Calculated properties

cluster of 6 iron atoms on hydroxylated monoclinic HfO2(-111) with terminal and bridging OH densities of 2.3 and 2.3 per nm², unreacted adsorbed state by r2SCAN+rVV10 (remark: this method missed its lab check; rests on an intact structure that is metastable against reacting with the surface; the flat form isn't level) -> energy of the non-flat (heaped or upright) geometry referenced to the flat-lying geometry -1.41 eV
a 4-atom Mg cluster on monolayer MoTe2, unreacted with the surface by r2SCAN+rVV10 (remark: this method missed its lab check) -> energy of the non-flat (heaped or upright) geometry referenced to the flat-lying geometry 0.00 eV